DFT results

(101) surface of α-cristobalite SiO₂ with a single-silanol density of 4.9 nm⁻², Hf atom (in C7H12HfNS; bonded to N, 5 C and S, and to O of the surface) of the adsorbed product of the step O-Hf(C5H5)(NMe2)2* + H2S → O-Hf(C5H5)(NMe2)(SH)* + HNMe2 (earlier: HfCp(NMe2)3 binds at O-H and loses NMe2 as HNMe2), coverage 0.61 per nm²; PBEsol ΔSCF on r2SCAN+rVV10 geometries (remark: its lab check passed, but had no case like this; its calibration, in a metal, may not carry over; the product may have lower forms; less sure for a transition metal in a compound); Hf 4f7/2 binding energy (referenced to the vacuum level of the adsorbate-free surface, calibrated to one measured line): 21.37 eV
chlorinated monoclinic HfO2(-111), with 2.3 terminal Cl and 6.9 bridging Cl per nm², surface Hf atom (bonded to 6 O and Cl; 2.9 Å below the surface's top heavy atom; one of 3 alike); r2SCAN ΔSCF on r2SCAN+rVV10 geometries (remark: its lab check passed, but had no case like this; its calibration, in a metal, may not carry over; less sure for a transition metal in a compound); vacuum-referenced Hf 4f7/2 core-level binding energy calibrated against one experimental peak: 23.36 eV
hydroxylated alpha-phase Al₂O₃ (0001) with 15.3 × 10¹⁴ bridging OH groups per cm², Hf atom (in C9H24HfN3; bonded to 3 N, and to 3 O of the surface) of the adsorbed product of the step O-H* + Hf(NEtMe)4 → O-Hf(NEtMe)3* + HNEtMe, coverage 0.73 per nm²; PBEsol ΔSCF on r2SCAN+rVV10 geometries (remark: its lab check passed, but had no case like this; its calibration, in a metal, may not carry over; the product may have lower forms; less sure for a transition metal in a compound); Hf 4f7/2 binding energy (referenced to the vacuum level of the adsorbate-free surface, calibrated to one measured line): 18.83 eV